At the DFT (PBEsol) level, Na2Zn2GeSn (space group P-6m2) (remark: doubtful) shows a density of states within about 0.2 eV of the Fermi energy of 0.339 states/eV per atom.
At the rev-vdW-DF2 level, tetragonal AlMg5Pd (space group P4/mmm) shows a density of states within about 0.2 eV of the Fermi energy of 0.316 states/eV per atom.
At the DFT (PBEsol) level, rhombohedral GaN2Ti (space group R3m) shows a density of states within about 0.2 eV of the Fermi energy of 0.368 states/eV per atom.
According to DFT (PBEsol), orthorhombic PdSi (-3.6% (100) biaxial strain) has a density of states within about 0.2 eV of the Fermi energy of 0.263 states/eV per atom, a strain energy Es of 28.50 meV per atom and a ⟨σ∥⟩ (tension positive) of -8.843 GPa.
According to optPBE-vdW, rhombohedral C2Ge3Pb5 (space group R3m) (P = 4 GPa) has a density of states within about 0.2 eV of the Fermi energy of 0.249 states/eV per atom.
According to r2SCAN meta-GGA, tetragonal GeNi2SiZr2 (space group P4mm) has a density of states within about 0.2 eV of the Fermi energy of 0.521 states/eV per atom, an intraband plasma frequency ωp (isotropic average) of 2.882 eV, a bare in-plane plasma frequency ωp,ab of 3.201 eV, a Drude ħω_p (c-axis component) of 2.104 eV, a mean ρ0 × λ over crystal directions of 18.48 10⁻¹⁶ Ω m² and an in-plane ρλ product of 14.54 10⁻¹⁶ Ω m².
According to HSE06 hybrid DFT, orthorhombic BiGaIn3P3 (space group Pmm2) has a density of states within about 0.2 eV of the Fermi energy of 0.016 states/eV per atom.
According to optB86b-vdW+U, ScIrSi3 (space group I4mm) has a density of states within about 0.2 eV of the Fermi energy of 0.319 states/eV per atom.